NaGaH4 (space group Cmcm)
functional: DFT-r2SCAN
energy separation between the two highest valence bands: 0.00 eV